First-principles data

* thallium(I) molybdate in C2, vanadium dopant on a Mo site, 1 out of 4: DFT-r2SCAN ΔE_sub 0.48 eV
* Zr2CrZn in P4/mmm, Ti dopant on a Cr site (Ti_Cr), 1 out of 8: r2SCAN+rVV10 (remark: doubtful) ΔE_sub -2.31 eV
* Mo in Im-3m, Rh substituting for Mo, 1 in 32: MACE-MPA-0 (machine-learned potential) ΔE_sub 0.69 eV
* HfSnS3Te in P3m1, P dopant on a S site (P_S) (site 1 of 3), 1 out of 12: SCAN+rVV10 (remark: doubtful: it includes the strain energy of another functional's geometry) ΔE_sub 2.37 eV